Relaxed structures from a DFT study of interstitial Ni at the P core of the 90° Shockley partial in GaP (F-43m)

They can include metastable forms and reference structures, such as a clean host or a free molecule. Learned potentials proposed many of the starting structures, and made any amorphous part.

The defect in the dipole's cell (Ga288NiP288, charge +1, net moment 1 μB), relaxed in r2SCAN:
577
Lattice="18.8726 -18.9398 0.0166 21.1277 18.9398 -0.0294 0 0 15.4207" pbc="T T T"
Ga 21.847 -15.373 0.011
P 15.074 -13.011 0.009
P 21.749 -13.012 0.008
Ga 17.306 -12.219 0.011
P 10.559 -9.859 0.02
P 17.277 -9.854 0.008
Ga 19.507 -9.069 0.007
P 19.544 -6.704 0.007
P 26.16 -6.717 0.001
Ga 28.376 -5.961 0.02
Ga 8.265 -5.883 0.016
Ga 15.099 -5.903 0.002
Ga 21.773 -5.914 0.004
P 28.439 -3.592 0.013
P 8.176 -3.519 0.014
P 15.222 -3.541 0
P 21.895 -3.548 0.002
Ga 3.657 -2.756 0.011
Ga 17.493 -2.757 0.003
P 17.823 -0.407 0.005
Ga 1.056 0.403 0.008
P 34.085 2.715 -0.002
P 20.333 2.761 0.002
P 13.802 2.889 -0.004
Ga 16.002 3.609 0.002
Ga 22.575 3.564 -0.006
Ga 36.31 3.566 -0.015
P 16.069 5.95 0.009
P 22.682 5.924 0.002
P 29.432 5.865 0.031
Ga 18.277 6.723 0.002
Ga 24.922 6.707 0.003
Ga 31.678 6.688 -0.001
P 11.669 9.05 -0.009
P 18.295 9.075 0.005
P 24.955 9.074 -0.001
Ga 13.878 9.811 0.026
Ga 20.504 9.869 -0.003
Ga 27.191 9.864 0.009
P 20.464 12.23 -0.009
P 27.165 12.234 -0.007
Ga 16.05 12.944 -0.008
Ga 22.679 13.023 -0.012
P 22.568 15.384 -0.024
Ga 18.126 16.15 -0.024
P 3.31 -0.399 0.058
Ga 7.585 0.407 0.058
Ga 29.42 3.476 0.08
P 13.854 12.156 0.065
Ga 30.661 -2.897 0.217
Ga 13.392 0.591 0.219
P 31.266 -0.604 0.738
Ga 11.138 0.594 1.32
P 33.33 -0.601 1.637
P 11.766 -3.433 1.795
P 10.548 2.838 1.831
P 16.327 -16.169 1.931
Ga 18.544 -15.367 1.937
P 18.429 -13.01 1.935
P 25.04 -12.978 1.916
Ga 13.915 -12.252 1.938
Ga 20.646 -12.221 1.934
P 13.91 -9.865 1.934
P 20.613 -9.861 1.932
P 27.218 -9.857 1.918
Ga 16.155 -9.069 1.938
Ga 22.827 -9.067 1.932
Ga 29.439 -9.14 1.929
P 29.433 -6.807 1.933
P 16.195 -6.696 1.942
P 22.857 -6.709 1.93
P 9.449 -6.635 1.938
Ga 18.443 -5.915 1.936
Ga 25.074 -5.938 1.926
Ga 11.707 -5.823 1.877
P 25.17 -3.577 1.917
P 4.823 -3.531 1.947
P 18.569 -3.549 1.94
Ga 33.756 -2.923 1.928
Ga 27.383 -2.818 1.935
Ga 14.113 -2.708 1.906
Ga 20.818 -2.749 1.927
P 27.7 -0.455 1.874
P 21.141 -0.395 1.911
Ga 16.816 0.405 1.948
Ga 23.411 0.398 1.86
Ga 37.759 0.413 1.888
P 4.071 2.766 1.921
P 17.037 2.764 1.93
P 23.709 2.752 1.901
Ga 32.845 3.435 1.925
Ga 25.988 3.528 1.903
Ga 6.238 3.617 1.891
Ga 19.255 3.56 1.931
Ga 12.713 3.676 1.906
P 32.795 5.838 1.917
P 19.358 5.919 1.93
P 26.055 5.901 1.923
P 12.762 6 1.928
Ga 8.366 6.746 1.877
Ga 14.979 6.718 1.936
Ga 21.579 6.717 1.93
P 21.613 9.08 1.927
P 28.335 9.066 1.937
Ga 17.188 9.845 1.933
Ga 23.838 9.875 1.925
P 17.15 12.199 1.93
P 23.81 12.241 1.918
Ga 19.347 13.003 1.92
Ga 26.039 13.042 1.923
P 19.235 15.363 1.905
Ga 21.428 16.17 1.902
P 21.115 18.532 1.901
Ga 9.44 -9.031 1.951
Ga 31.63 -6.063 2.035
Ga 7.055 -2.693 1.978
P 14.607 -0.385 1.98
Ga 4.441 0.412 1.976
Ga 28.312 6.675 1.962
P 14.985 9.06 1.951
P 6.732 -0.335 2.098
P 30.502 2.653 2.053
P 31.596 -3.727 2.159
Ga 29.864 0.364 2.359
P 11.315 -0.356 3.547
Ga 34.305 0.388 3.71
Ga 26.116 -9.109 3.85
P 12.812 -6.634 3.836
P 28.34 -3.773 3.842
Ga 24.119 -2.768 3.838
Ga 10.743 -2.656 3.774
P 24.393 -0.413 3.824
P 36.602 -0.414 3.756
Ga 1.074 0.407 3.839
Ga 26.601 0.398 3.768
P 27.098 2.726 3.843
P 34.056 2.737 3.832
P 13.742 2.771 3.819
P 7.284 2.889 3.838
Ga 22.595 3.554 3.815
Ga 36.304 3.554 3.822
Ga 9.477 3.668 3.777
P 9.466 6.003 3.799
Ga 24.934 6.719 3.846
P 24.975 9.093 3.847
P 20.457 12.217 3.847
P 27.218 12.289 3.846
Ga 22.67 13.011 3.843
P 22.553 15.371 3.832
Ga 18.126 16.17 3.823
P 19.65 -16.173 3.863
Ga 21.853 -15.372 3.866
P 15.07 -13.023 3.861
P 21.745 -13.017 3.862
Ga 17.304 -12.227 3.861
Ga 23.947 -12.224 3.857
P 10.56 -9.866 3.873
P 17.278 -9.863 3.861
P 23.908 -9.873 3.857
Ga 19.509 -9.075 3.859
Ga 12.793 -9.028 3.854
P 26.118 -6.769 3.856
P 19.547 -6.712 3.859
Ga 28.339 -6.093 3.86
Ga 15.079 -5.877 3.866
Ga 21.772 -5.915 3.856
Ga 8.335 -5.781 3.872
P 21.891 -3.554 3.854
P 34.843 -3.621 3.874
P 15.173 -3.505 3.875
P 8.353 -3.365 3.874
Ga 3.634 -2.767 3.864
Ga 17.464 -2.743 3.864
P 3.305 -0.406 3.862
P 17.807 -0.393 3.906
Ga 13.527 0.4 3.897
Ga 20.066 0.405 3.861
P 20.347 2.76 3.854
Ga 15.952 3.551 3.853
P 16.045 5.909 3.862
P 22.697 5.921 3.852
P 29.429 5.861 3.916
Ga 11.671 6.749 3.852
Ga 18.257 6.697 3.857
Ga 31.682 6.678 3.854
P 11.665 9.082 3.857
P 18.285 9.054 3.857
Ga 13.886 9.804 3.886
Ga 20.495 9.856 3.853
Ga 27.217 9.9 3.857
P 13.87 12.139 3.924
Ga 16.05 12.961 3.864
Ga 29.417 3.474 3.967
Ga 30.462 -2.936 4.086
Ga 7.715 0.586 4.084
P 29.921 -0.629 4.611
Ga 9.961 0.588 5.183
P 27.86 -0.618 5.484
P 33.436 -0.467 5.689
Ga 37.731 0.403 5.697
P 10.521 2.832 5.686
Ga 25.997 3.598 5.727
Ga 8.37 6.739 5.742
P 21.121 18.541 5.73
P 16.304 -16.176 5.783
Ga 18.529 -15.377 5.789
P 18.42 -13.017 5.791
P 25.04 -12.977 5.796
Ga 13.948 -12.215 5.789
Ga 20.64 -12.228 5.791
P 20.607 -9.867 5.79
P 27.22 -9.857 5.778
P 13.925 -9.842 5.779
Ga 16.167 -9.061 5.786
Ga 22.82 -9.074 5.784
Ga 29.436 -9.118 5.804
Ga 9.44 -9.033 5.8
P 29.432 -6.782 5.81
P 16.203 -6.696 5.782
P 22.846 -6.717 5.786
P 9.448 -6.638 5.798
Ga 25.063 -5.956 5.784
Ga 18.447 -5.917 5.785
Ga 11.705 -5.824 5.782
P 4.802 -3.556 5.784
P 18.569 -3.558 5.781
P 25.143 -3.599 5.774
P 11.756 -3.43 5.781
Ga 27.358 -2.919 5.753
Ga 20.813 -2.76 5.782
Ga 33.737 -2.833 5.787
Ga 7.022 -2.71 5.783
Ga 14.078 -2.685 5.825
P 21.108 -0.41 5.79
Ga 4.302 0.409 5.812
Ga 16.68 0.407 5.833
Ga 23.335 0.379 5.756
P 4.066 2.772 5.78
P 17.02 2.758 5.784
P 23.627 2.753 5.789
Ga 19.249 3.548 5.779
Ga 32.927 3.542 5.799
Ga 6.243 3.617 5.789
Ga 12.724 3.587 5.751
P 12.752 5.938 5.766
P 19.355 5.911 5.783
P 26.038 5.937 5.789
P 32.843 5.909 5.78
Ga 14.963 6.697 5.791
Ga 21.578 6.706 5.779
Ga 28.301 6.701 5.82
P 14.979 9.044 5.81
P 21.61 9.07 5.778
P 28.33 9.082 5.792
Ga 17.186 9.83 5.784
Ga 23.836 9.861 5.776
P 17.155 12.182 5.781
P 23.803 12.226 5.769
Ga 19.346 13.007 5.772
Ga 26.03 13.023 5.768
P 19.234 15.371 5.756
Ga 21.429 16.177 5.758
Ga 31.638 -6.047 5.865
P 31.609 -3.706 5.945
P 6.5 -0.388 5.856
P 14.382 -0.331 5.943
P 30.693 2.696 5.909
Ga 31.299 0.402 6.219
Ni 25.235 1.711 7.003
P 9.788 -0.379 7.395
Ga 10.404 -2.679 7.622
Ga 27.028 0.354 7.552
Ga 34.543 0.375 7.571
Ga 9.49 3.636 7.63
P 19.643 -16.174 7.718
Ga 21.846 -15.373 7.722
P 15.073 -13.011 7.72
P 21.749 -13.012 7.718
Ga 17.306 -12.219 7.721
Ga 23.944 -12.187 7.712
P 10.56 -9.857 7.731
P 17.277 -9.854 7.718
P 23.921 -9.837 7.712
Ga 12.802 -9.051 7.711
Ga 19.507 -9.068 7.717
Ga 26.136 -9.068 7.704
P 12.839 -6.673 7.69
P 19.544 -6.704 7.717
P 26.158 -6.714 7.713
Ga 28.376 -5.964 7.73
Ga 8.264 -5.883 7.726
Ga 15.098 -5.903 7.713
Ga 21.772 -5.91 7.715
P 28.442 -3.596 7.724
P 34.836 -3.648 7.701
P 8.176 -3.519 7.724
P 15.22 -3.542 7.71
P 21.895 -3.543 7.711
Ga 3.657 -2.757 7.721
Ga 17.489 -2.76 7.714
Ga 24.13 -2.744 7.688
P 17.813 -0.409 7.717
P 24.526 -0.385 7.663
P 36.747 -0.421 7.658
Ga 1.056 0.403 7.719
Ga 20.045 0.405 7.709
P 34.082 2.715 7.712
P 7.331 2.782 7.696
P 20.313 2.758 7.719
P 27.128 2.768 7.71
P 13.804 2.888 7.706
Ga 16.003 3.608 7.711
Ga 22.548 3.569 7.719
Ga 36.308 3.566 7.696
P 16.071 5.949 7.718
P 22.677 5.927 7.715
P 29.435 5.868 7.743
P 9.461 5.974 7.663
Ga 11.673 6.715 7.692
Ga 18.277 6.722 7.712
Ga 24.915 6.707 7.725
Ga 31.68 6.691 7.71
P 11.669 9.051 7.701
P 18.296 9.074 7.714
P 24.954 9.073 7.711
Ga 13.878 9.812 7.738
Ga 20.505 9.868 7.706
Ga 27.191 9.863 7.721
P 20.465 12.229 7.7
P 27.164 12.233 7.704
Ga 16.05 12.944 7.704
Ga 22.679 13.021 7.698
P 22.568 15.382 7.686
Ga 18.126 16.15 7.688
P 3.309 -0.4 7.768
Ga 7.584 0.406 7.766
Ga 29.442 3.478 7.782
P 13.853 12.158 7.779
Ga 30.662 -2.895 7.93
Ga 13.392 0.591 7.931
P 31.266 -0.6 8.453
Ga 11.143 0.593 9.023
P 33.332 -0.6 9.347
P 11.765 -3.432 9.506
P 10.549 2.836 9.54
P 16.326 -16.169 9.643
Ga 18.543 -15.367 9.647
P 18.429 -13.01 9.646
P 25.041 -12.978 9.626
Ga 13.915 -12.252 9.649
Ga 20.646 -12.221 9.644
P 13.909 -9.866 9.644
P 20.613 -9.861 9.642
P 27.218 -9.857 9.627
Ga 16.155 -9.069 9.648
Ga 22.826 -9.067 9.642
Ga 29.439 -9.139 9.64
P 29.432 -6.805 9.646
P 22.856 -6.709 9.64
P 9.449 -6.634 9.649
Ga 18.441 -5.915 9.647
Ga 25.07 -5.932 9.637
Ga 11.707 -5.822 9.588
P 25.161 -3.567 9.626
Ga 33.752 -2.922 9.64
Ga 20.813 -2.75 9.638
Ga 27.379 -2.832 9.646
Ga 14.113 -2.707 9.618
P 27.717 -0.476 9.588
P 21.116 -0.397 9.632
Ga 23.377 0.4 9.584
Ga 37.761 0.414 9.601
P 4.072 2.766 9.631
P 17.029 2.763 9.643
P 23.689 2.76 9.628
Ga 32.841 3.436 9.641
Ga 25.979 3.539 9.648
Ga 6.239 3.616 9.6
Ga 19.244 3.56 9.648
Ga 12.714 3.675 9.615
P 32.795 5.839 9.629
P 19.356 5.92 9.642
P 26.049 5.91 9.645
P 12.762 5.999 9.638
Ga 8.366 6.746 9.586
Ga 14.979 6.718 9.646
Ga 21.576 6.721 9.643
P 21.611 9.083 9.638
P 28.334 9.066 9.648
Ga 17.188 9.845 9.643
Ga 23.837 9.875 9.637
P 17.15 12.198 9.641
P 23.81 12.241 9.629
Ga 19.347 13.003 9.63
Ga 26.039 13.042 9.633
P 19.236 15.362 9.615
Ga 21.428 16.169 9.612
P 21.116 18.532 9.612
Ga 9.439 -9.031 9.662
P 16.194 -6.697 9.652
Ga 31.628 -6.057 9.748
P 18.566 -3.551 9.651
P 4.823 -3.531 9.657
Ga 7.055 -2.693 9.688
P 14.608 -0.386 9.692
Ga 4.441 0.412 9.686
Ga 16.815 0.404 9.664
Ga 28.309 6.674 9.675
P 14.985 9.059 9.661
P 6.732 -0.335 9.807
P 30.494 2.653 9.773
P 31.589 -3.718 9.879
Ga 29.868 0.362 10.09
P 11.311 -0.355 11.254
Ga 34.303 0.388 11.421
P 12.812 -6.635 11.546
Ga 10.742 -2.655 11.484
P 24.385 -0.406 11.538
P 36.601 -0.413 11.466
Ga 26.59 0.392 11.45
P 34.056 2.737 11.545
P 13.74 2.771 11.531
P 7.284 2.889 11.548
Ga 36.303 3.554 11.534
Ga 9.478 3.668 11.486
P 9.466 6.002 11.508
P 22.554 15.372 11.542
Ga 18.126 16.17 11.534
P 19.651 -16.173 11.573
Ga 21.853 -15.372 11.576
P 15.07 -13.023 11.571
P 21.745 -13.017 11.572
Ga 17.304 -12.227 11.572
Ga 23.947 -12.225 11.566
P 10.558 -9.867 11.583
P 17.278 -9.863 11.571
P 23.908 -9.874 11.567
Ga 19.508 -9.075 11.57
Ga 26.115 -9.109 11.558
Ga 12.793 -9.028 11.565
P 26.116 -6.77 11.563
P 19.547 -6.712 11.569
Ga 28.337 -6.093 11.573
Ga 15.079 -5.877 11.577
Ga 21.772 -5.916 11.567
Ga 8.335 -5.781 11.583
P 28.33 -3.773 11.561
P 21.89 -3.555 11.563
P 34.842 -3.62 11.584
P 15.174 -3.505 11.586
P 8.353 -3.366 11.584
Ga 3.635 -2.766 11.574
Ga 24.115 -2.764 11.555
Ga 17.466 -2.742 11.576
P 3.307 -0.406 11.573
P 17.806 -0.392 11.625
Ga 1.075 0.407 11.55
Ga 13.524 0.4 11.607
Ga 20.063 0.406 11.584
P 27.073 2.717 11.589
P 20.34 2.762 11.568
Ga 15.948 3.551 11.566
Ga 22.584 3.563 11.558
P 16.044 5.909 11.573
P 22.691 5.929 11.565
P 29.426 5.858 11.628
Ga 11.672 6.749 11.562
Ga 18.256 6.698 11.568
Ga 24.931 6.723 11.568
Ga 31.679 6.676 11.565
P 11.665 9.082 11.568
P 18.284 9.054 11.567
P 24.973 9.096 11.562
Ga 13.886 9.804 11.595
Ga 20.494 9.858 11.565
Ga 27.216 9.9 11.568
P 13.87 12.139 11.634
P 20.457 12.218 11.558
P 27.218 12.289 11.556
Ga 16.05 12.961 11.574
Ga 22.67 13.012 11.554
Ga 29.402 3.469 11.69
Ga 30.445 -2.925 11.809
Ga 7.713 0.586 11.793
P 29.879 -0.617 12.356
Ga 9.961 0.59 12.894
P 27.798 -0.605 13.215
P 33.425 -0.466 13.395
Ga 37.731 0.403 13.407
P 10.52 2.833 13.397
P 21.121 18.541 13.441
P 16.306 -16.176 13.493
Ga 18.53 -15.377 13.499
P 18.42 -13.017 13.502
P 25.04 -12.978 13.506
Ga 13.948 -12.214 13.499
Ga 20.639 -12.229 13.501
P 20.606 -9.868 13.5
P 27.22 -9.858 13.487
P 13.926 -9.841 13.489
Ga 16.168 -9.06 13.497
Ga 22.819 -9.077 13.493
Ga 29.435 -9.119 13.514
Ga 9.439 -9.035 13.51
P 29.431 -6.782 13.521
P 16.206 -6.694 13.492
P 22.845 -6.721 13.496
P 9.448 -6.639 13.508
Ga 25.061 -5.963 13.493
Ga 18.451 -5.914 13.495
Ga 11.704 -5.825 13.492
P 4.803 -3.555 13.494
P 18.577 -3.552 13.493
P 25.133 -3.61 13.489
P 11.755 -3.43 13.491
Ga 27.342 -2.914 13.469
Ga 20.824 -2.752 13.492
Ga 33.734 -2.832 13.496
Ga 7.023 -2.711 13.494
Ga 14.078 -2.686 13.536
P 21.143 -0.399 13.5
Ga 4.304 0.41 13.523
Ga 16.678 0.407 13.548
Ga 23.378 0.418 13.482
P 4.067 2.772 13.491
P 17.018 2.758 13.497
P 23.677 2.77 13.492
Ga 32.924 3.543 13.51
Ga 6.244 3.617 13.499
Ga 12.722 3.588 13.461
Ga 19.247 3.55 13.492
Ga 25.942 3.552 13.486
P 12.751 5.938 13.476
P 19.354 5.913 13.495
P 26.042 5.918 13.497
P 32.844 5.91 13.49
Ga 8.371 6.739 13.451
Ga 14.962 6.698 13.501
Ga 21.576 6.71 13.491
Ga 28.295 6.698 13.529
P 14.98 9.044 13.519
P 21.609 9.074 13.491
P 28.328 9.08 13.503
Ga 17.186 9.83 13.495
Ga 23.835 9.865 13.489
P 17.156 12.182 13.491
P 23.803 12.229 13.481
Ga 19.347 13.008 13.483
Ga 26.03 13.024 13.479
P 19.235 15.371 13.466
Ga 21.43 16.177 13.468
Ga 31.637 -6.047 13.573
P 6.503 -0.388 13.568
P 30.689 2.702 13.63
P 31.607 -3.705 13.654
P 14.379 -0.331 13.654
Ga 31.288 0.407 13.935
P 9.791 -0.379 15.108
Ga 10.405 -2.68 15.333
P 24.542 -0.409 15.343
Ga 26.849 0.387 15.293
Ga 34.538 0.372 15.278
Ga 9.489 3.637 15.341
P 19.644 -16.174 15.428
Ga 23.944 -12.187 15.422
P 23.922 -9.838 15.422
Ga 12.801 -9.052 15.421
Ga 26.137 -9.071 15.414
P 12.84 -6.673 15.401
P 34.836 -3.647 15.408
Ga 24.127 -2.757 15.411
P 36.743 -0.421 15.367
Ga 20.059 0.406 15.412
P 27.116 2.733 15.378
P 7.33 2.782 15.407
P 9.461 5.974 15.374
Ga 11.672 6.715 15.402
